First-principles data

formula & case & functional & remark & result \\
\hline
Me-amd* + SiI₃* formation from SiI₃N(C(CH₃)(NCH₃))(CH₃)* on (110)-oriented, Co/Si-terminated CoSi₂ & Me-amd: N,N'-dimethylacetamidinate & harmonic transition-state theory on rev-vdW-DF2 & this method missed its lab check on barriers; a lower, chelated state may have been missed; the saddle is mainly another motion than the bond's breaking; further bonds break past the saddle & log10 of the forward rate constant in s⁻¹ (200 °C) 9.3; log10 of the forward rate constant in s⁻¹ (300 °C) 10.0; log10 of the forward rate constant in s⁻¹ (400 °C) 10.5 \\
reaction Hhfac* → hfac* + H* on Al/Cu-terminated η2-CuAl(001) (axes b < c < a) & Hhfac: hexafluoroacetylacetone (enol), hfac: hexafluoroacetylacetonate & harmonic transition-state theory on RPBE//rev-vdW-DF2 & the surface itself rearranges & log10 of the forward rate constant in s⁻¹ (200 °C) 5.6; log10 of the forward rate constant in s⁻¹ (300 °C) 6.9; log10 of the forward rate constant in s⁻¹ (400 °C) 7.9; log10 of the backward rate constant in s⁻¹ (300 °C, per site at unit coverages) 2.7; log10 of the reaction probability per collision from the gas (300 °C) -0.1 \\
reaction Rh(cod)(Cp)* + O* → Rh(Cp)* + cyclo[CH(O)CH2CH2CHCHCH2CH2CH]* on Rh(111) precovered with 5.1 O per nm² & 1.57 nm² cell, cod: 1,5-cyclooctadiene & harmonic transition-state theory on optB88-vdW//rev-vdW-DF2 & the same calculation in rev-vdW-DF2 missed its lab check on clean surfaces' barriers; the barrier may be too high, as the path starts above the reactants' lowest state; only an estimate, as no saddle converged; may be too fast, as any rise to the separated fragments isn't counted & log10 of the forward rate constant in s⁻¹ (200 °C, per site at unit coverages) -17.2; log10 of the forward rate constant in s⁻¹ (300 °C, per site at unit coverages) -12.0; log10 of the forward rate constant in s⁻¹ (400 °C, per site at unit coverages) -8.3 \\
the reaction PH2* → PH* + H* on Al-terminated NiAl(100) & - & harmonic transition-state theory on RPBE//rev-vdW-DF2 & - & log10 of the forward rate constant in s⁻¹ (200 °C) 7.0; log10 of the forward rate constant in s⁻¹ (300 °C) 8.1; log10 of the forward rate constant in s⁻¹ (400 °C) 8.9; log10 of the backward rate constant in s⁻¹ (300 °C, per site at unit coverages) 0.5 \\
the reaction RuO(dmpd)* → RuO* + dmpd* on Ru(0001) & dmpd: 2,4-dimethylpentadienyl & harmonic transition-state theory on r2SCAN+rVV10//rev-vdW-DF2 & the same calculation in rev-vdW-DF2 missed its lab check on barriers; close to its periodic image, so may depend on the cell's size; the barrier may be far too high, as the path may not begin at the reactant's lowest pose; the saddle is mainly another motion than the bond's breaking & log10 of the forward rate constant in s⁻¹ (200 °C) 3.4; log10 of the forward rate constant in s⁻¹ (300 °C) 5.0; log10 of the forward rate constant in s⁻¹ (400 °C) 6.2; log10 of the backward rate constant in s⁻¹ (300 °C, per site at unit coverages) 4.3 \\
reaction HfCp(NH)Cl* → HfCp(NH)* + Cl* on Hf/N-terminated HfN(100) & - & harmonic transition-state theory on rev-vdW-DF2 & this method missed its lab check on barriers & log10 of the forward rate constant in s⁻¹ (200 °C) 4.7; log10 of the forward rate constant in s⁻¹ (300 °C) 6.1; log10 of the forward rate constant in s⁻¹ (400 °C) 7.1; log10 of the backward rate constant in s⁻¹ (300 °C, per site at unit coverages) 8.0 \\
reaction cyclo[CH₂CH₂CH₂CH₂CH]* → cyclo[CH₂CH₂CH₂CHCH]* + H* on Si/Ti-terminated C54-TiSi₂(131) (axes a < b < c) & - & harmonic transition-state theory on RPBE//rev-vdW-DF2 & - & log10 of the forward rate constant in s⁻¹ (200 °C) 9.5; log10 of the forward rate constant in s⁻¹ (300 °C) 10.3; log10 of the forward rate constant in s⁻¹ (400 °C) 11.0; log10 of the backward rate constant in s⁻¹ (300 °C, per site at unit coverages) 11.0 \\
surface reaction cyclo[CH(SiI₂)CHCHCHCH]* -> cyclo[CH(SiI)CHCHCHCH]* + I* on the (101̄1) face of hexagonal MoSi₂, Si-terminated & - & harmonic transition-state theory on r2SCAN+rVV10//rev-vdW-DF2 & the same calculation in rev-vdW-DF2 missed its lab check on barriers; the surface itself rearranges; the saddle has no imaginary mode on a rigid slab; the barrier may be too low, as DFT didn't follow the whole path & log10 of the forward rate constant in s⁻¹ (200 °C) 9.0; log10 of the forward rate constant in s⁻¹ (300 °C) 9.6; log10 of the forward rate constant in s⁻¹ (400 °C) 10.0; log10 of the backward rate constant in s⁻¹ (300 °C, per site at unit coverages) -0.4 \\
the reaction Ir(hfac)(CO)2* → Ir(hfac)(CO)* + CO* on Ir(111) precovered with 4.3 C2H5 per nm² & 1.61 nm² cell, hfac: hexafluoroacetylacetonate & harmonic transition-state theory on r2SCAN+rVV10//rev-vdW-DF2 & the same calculation in rev-vdW-DF2 missed its lab check on clean surfaces' barriers; may be too fast, as any rise to the separated fragments isn't counted & log10 of the forward rate constant in s⁻¹ (200 °C) 9.9; log10 of the forward rate constant in s⁻¹ (300 °C) 10.4; log10 of the forward rate constant in s⁻¹ (400 °C) 10.8 \\
reaction MoH2Cp2* → MoH2(cyclo[CCHCHCHCH])(Cp)* + H* on Mo(321) precovered with 10.8 O per nm² & periodic surface cell of 1.67 square nanometres & harmonic transition-state theory on RPBE//rev-vdW-DF2 & an adsorbate's ring lies on the surface, and has nearly left its metal; an adsorbed state may be short-lived; it may split as it lands; the barrier may be too low, as DFT didn't follow the whole path; the path may rise further; only an estimate, as no saddle converged; may be too fast, as any rise to the separated fragments isn't counted; the reactant is unbound in this method, so this means little & log10 of the forward rate constant in s⁻¹ (200 °C) 9.7; log10 of the forward rate constant in s⁻¹ (300 °C) 10.2; log10 of the forward rate constant in s⁻¹ (400 °C) 10.5 \\
AlI* → Al* + I* bond scission on Al/Rh-terminated RhAl (110) pre-covered with 7.9 P nm⁻² & periodic surface cell of 1.01 square nanometres & harmonic transition-state theory on r2SCAN+rVV10//rev-vdW-DF2 & the same calculation in rev-vdW-DF2 missed its lab check on clean surfaces' barriers; the surface itself rearranges; the layer rearranges into a lower form than its reference; the layer has a lower arrangement that the search missed; counts from the reactant's rearranged layer; the search may have missed a lower arrangement of the layer & log10 of the forward rate constant in s⁻¹ (200 °C) -4.3; log10 of the forward rate constant in s⁻¹ (300 °C) -1.4; log10 of the forward rate constant in s⁻¹ (400 °C) 0.6 \\
Ni(CH₂CHCH₂)₂* + H* → Ni(CH₂CHCH₂)* + CH₃CHCH₂* at the Si-terminated (111) facet of NiSi₂ with 7.8 H per nm² already preadsorbed & periodic surface cell of 1.15 square nanometres & harmonic transition-state theory on rev-vdW-DF2 & this method missed its lab check on clean surfaces' barriers; the layer rearranges into a higher form than its reference, and a lower one may exist; the barrier may be too low, as DFT didn't follow the whole path; DFT didn't follow the whole path; may be too fast, as any rise to the separated fragments isn't counted & log10 of the forward rate constant in s⁻¹ (200 °C, per site at unit coverages) 9.3; log10 of the forward rate constant in s⁻¹ (300 °C, per site at unit coverages) 10.2; log10 of the forward rate constant in s⁻¹ (400 °C, per site at unit coverages) 10.8 \\
reaction TaCp(CO)3* → Ta(CO)3* + (Cp)* on N-terminated ε-TaN(10-11) & - & harmonic transition-state theory on RPBE//rev-vdW-DF2 & - & log10 of the forward rate constant in s⁻¹ (200 °C) 13.0; log10 of the forward rate constant in s⁻¹ (300 °C) 13.1; log10 of the forward rate constant in s⁻¹ (400 °C) 13.1; log10 of the backward rate constant in s⁻¹ (300 °C, per site at unit coverages) 10.8 \\
C₂H₂(ads) → CHC(ads) + H(ads) on Al/Cu-terminated θ-CuAl₂(101) & - & harmonic transition-state theory on r2SCAN+rVV10//rev-vdW-DF2 & the same calculation in rev-vdW-DF2 missed its lab check on barriers & log10 of the forward rate constant in s⁻¹ (200 °C) -4.5; log10 of the forward rate constant in s⁻¹ (300 °C) -1.3; log10 of the forward rate constant in s⁻¹ (400 °C) 0.9; log10 of the backward rate constant in s⁻¹ (300 °C, per site at unit coverages) 2.3; log10 of the reaction probability per collision from the gas (300 °C) 0.0 \\
reaction Al(N(CH₃)₂)(CH₃O)* → Al(CH₃O)* + N(CH₃)₂* on Al-terminated D023-ZrAl₃(110) & - & harmonic transition-state theory on rev-vdW-DF2 & this method missed its lab check on barriers & log10 of the forward rate constant in s⁻¹ (200 °C) 4.5; log10 of the forward rate constant in s⁻¹ (300 °C) 6.1; log10 of the forward rate constant in s⁻¹ (400 °C) 7.2; log10 of the backward rate constant in s⁻¹ (300 °C, per site at unit coverages) 6.4 \\
reaction AlH(CH₃)₂* → AlH(CH₃)* + CH₃* on the Al/Ir termination of IrAl(110) precovered by PF₃ at 2.9 per nm² & periodic surface cell of 1.02 square nanometres & harmonic transition-state theory on optB88-vdW//rev-vdW-DF2 & the same calculation in rev-vdW-DF2 missed its lab check on clean surfaces' barriers; a bond is so stretched that an adsorbate may be little more than its pieces; the layer rearranges into a higher form than its reference, and a lower one may exist & log10 of the forward rate constant in s⁻¹ (200 °C) 8.0; log10 of the forward rate constant in s⁻¹ (300 °C) 8.9; log10 of the forward rate constant in s⁻¹ (400 °C) 9.5; log10 of the backward rate constant in s⁻¹ (300 °C, per site at unit coverages) 5.6 \\
reaction Ru(EtCp)2* → Ru(EtCp)* + (EtCp)* on Al-terminated RuAl(100) precovered with 1.2 (EtCp) per nm² & periodic surface cell of 1.61 square nanometres & harmonic transition-state theory on optB88-vdW//rev-vdW-DF2 & the same calculation in rev-vdW-DF2 missed its lab check on clean surfaces' barriers; the barrier may be too high, as the path starts above the reactants' lowest state; the layer rearranges into a higher form than its reference, and a lower one may exist; the search may have missed a lower arrangement of the layer; the saddle is mainly another motion than the bond's breaking; may be too fast, as any rise to the separated fragments isn't counted & log10 of the forward rate constant in s⁻¹ (200 °C) -12.5; log10 of the forward rate constant in s⁻¹ (300 °C) -8.0; log10 of the forward rate constant in s⁻¹ (400 °C) -4.9; log10 of the reaction probability per collision from the gas (300 °C, if the layer doesn't block it) -16.2 \\
the reaction SiH4* → SiH3* + H* on Ni/Si-terminated NiSi(111) precovered with 1.3 iPr-amd per nm² & 1.54 nm² cell, iPr-amd: N,N'-diisopropylacetamidinate & harmonic transition-state theory on optB88-vdW//rev-vdW-DF2 & the same calculation in rev-vdW-DF2 missed its lab check on clean surfaces' barriers; an adsorbed state may be short-lived; no saddle was found on the path & log10 of the forward rate constant in s⁻¹ (200 °C) 7.6; log10 of the forward rate constant in s⁻¹ (300 °C) 8.2; log10 of the forward rate constant in s⁻¹ (400 °C) 8.6 \\
the reaction PtCl2(CO)2* → PtCl2(CO)* + CO* on Si-terminated PtSi(011) (axes b < a < c) precovered with 3.8 N(CH3)2 per nm² & 1.58 nm² cell & harmonic transition-state theory on r2SCAN+rVV10//rev-vdW-DF2 & the same calculation in rev-vdW-DF2 missed its lab check on clean surfaces' barriers; an adsorbed state may be short-lived; it may split as it lands; DFT didn't follow the whole path; may be too fast, as any rise to the separated fragments isn't counted & log10 of the forward rate constant in s⁻¹ (200 °C) 9.0; log10 of the forward rate constant in s⁻¹ (300 °C) 9.8; log10 of the forward rate constant in s⁻¹ (400 °C) 10.4 \\
H loss from cyclo[CH₂CH₂CH₂CH₂CH₂CH₂CH₂CH]* to the surface, giving cyclo[CH₂CH₂CH₂CH₂CH₂CH₂CHCH]* + H*, on Pt(111) & - & harmonic transition-state theory on rev-vdW-DF2 & this method missed its lab check on barriers & log10 of the forward rate constant in s⁻¹ (200 °C) 8.1; log10 of the forward rate constant in s⁻¹ (300 °C) 9.1; log10 of the forward rate constant in s⁻¹ (400 °C) 9.7; log10 of the backward rate constant in s⁻¹ (300 °C, per site at unit coverages) 4.5 \\
reaction Ti(CH3)CpCl2* → TiCpCl2* + CH3* on Al-terminated Al3Ti(110) & - & harmonic transition-state theory on RPBE//rev-vdW-DF2 & - & log10 of the forward rate constant in s⁻¹ (300 °C) 9.5; log10 of the forward rate constant in s⁻¹ (400 °C) 10.3; log10 of the backward rate constant in s⁻¹ (300 °C, per site at unit coverages) -0.5 \\
surface reaction SiI₃CH₃_ads → CH₃_ads + SiI₃_ads on Mo₅Si₃(110), Si termination & - & harmonic transition-state theory on RPBE//rev-vdW-DF2 & only an estimate, as no saddle converged; the reactant is unbound in this method, so this means little & log10 of the forward rate constant in s⁻¹ (200 °C) 2.8; log10 of the forward rate constant in s⁻¹ (300 °C) 4.5; log10 of the forward rate constant in s⁻¹ (400 °C) 5.6 \\
reaction CO* → C* + O* on Si-terminated HfSi(210) (axes b < c < a) & - & harmonic transition-state theory on RPBE//rev-vdW-DF2 & the surface itself rearranges & log10 of the forward rate constant in s⁻¹ (200 °C) -6.5; log10 of the forward rate constant in s⁻¹ (300 °C) -3.1; log10 of the forward rate constant in s⁻¹ (400 °C) -0.8; log10 of the backward rate constant in s⁻¹ (300 °C, per site at unit coverages) -8.5; log10 of the reaction probability per collision from the gas (300 °C) -12.7 \\